Calculations on outward N diffusion at Rh(100) (initial state: most stable site 2.15–4.3 Å deep, final state: most stable subsurface site down to 2.15 Å, moving atom: the most weakly adsorbed of 3 N per cell (5.2 nm⁻²), others remain adsorbed) with BEEF-vdW on rescaled rev-vdW-DF2 geometries (remark: not checked against measurements) yield an overall ΔE‡ (no ZPE correction) of 1.04 eV.
With PBEsol on HSE06 geometries, we obtain for the Nb-Zr pair (Nb_Hf–Zr_Hf) in baddeleyite-type HfO2 (charge 0, spin 1/2, about C1 symmetry, nucleus: Zr with 7 O at 2.04 to 2.27 Å, part of the defect, 3.92 Å from the atom with the most spin) (remark: hardly checked against measurements for such a metal; the isotropic part lacks core polarization) a ⁹¹Zr dipolar hyperfine term T (A∥ = a_iso + 2T) of -0.89 MHz.
Calculations on the reaction SiHN(CH3)2* → N(CH3)2* + SiH* on Ni/Si-terminated NiSi(010) (axes b < a < c) with rev-vdW-DF2 (remark: not checked against measurements) yield an energy change of the surface reaction, each species adsorbed on its own of 0.15 eV.
With LDA on r2SCAN+rVV10 geometries, we obtain for a Pbcn TiO2 (110) slab model (α-PbO2 prototype, 4 cation layers, no substrate) (reference cell for hkl: 4.5 × 5.5 × 4.9 Å, adsorbate loading per face: 2 H2O per 35 Å²) (remark: the same calculation in r2SCAN+rVV10 missed its lab check) a surface energy (mean of both faces, relative to the crystal and free H2O at 0 K) of -0.41 J/m^2 and an energy of adsorption on the initially bare film, per H2O (negative when energetically favoured) of -1.731 eV.
With RPBE on rescaled r2SCAN geometries, we obtain for an isolated 0.22 nm thick (0001) slab of hexagonal Re in P63/mmc, hexagonal (number of atomic layers N = 1) (remark: not checked against measurements; the relaxation wasn't fully converged) an E − E_bulk per atom at 0 K of 2.772 eV atom⁻¹ and a (E − E_bulk)/A at 0 K (A the nominal surface area) of 3.31 J/m^2.
Calculations on the band of the bend of OH bonded to Si (mixed with the Si-O stretch of OH bonded to Si; the 2nd highest in wavenumber of 3 such; one mode per cell) at the reacting site before the step O-H* + (O)2Hf(NEtMe)2* → (O)3Hf(NEtMe)* + HNEtMe (earlier: Hf(NEtMe)4 binds at O-H and loses NEtMe as HNEtMe, then the grafted group loses NEtMe as HNEtMe to another O-H) on amorphous SiO2 with 4.1 OH per nm² (1.5 nm² cell) with GGA-PBEsol (remark: not checked against measurements; one small patch, and a learned potential made the glass; rough, from few k-points) yield an IR intensity per cell summed over both in-plane directions of 35 km/mol.
Calculations on the B-Na pair (B_Mg–Na_Mg) in Mg1 O1 (charge +1, spin 1/2, about C1 symmetry, nucleus: Mg with 6 O at 2.02 to 2.12 Å, 2.11 Å from the atom with the most spin) with HSE (remark: the sign means little, as η is near 1) yield a ²⁵Mg nuclear quadrupole coupling constant of 3.03 MHz and an EFG asymmetry parameter η of 0.93.
Calculations on the F-Zn pair (F_N–Zn_Ga) in Ga1 N1 (charge 0, spin 1/2, about C1 symmetry, nucleus: Ga with 4 N at 1.94 to 1.95 Å, 3.16 Å from the atom with the most spin) with r2SCAN on HSE06 geometries (remark: this charge is never the stable one; the isotropic part lacks core polarization; in a test radical the isotropic part was over 25% off the all-electron value) yield a Fermi contact term for ⁶⁹Ga of 87.0 MHz and an axial hyperfine coupling constant b of ⁶⁹Ga (with A∥ = a + 2b) of 3.33 MHz.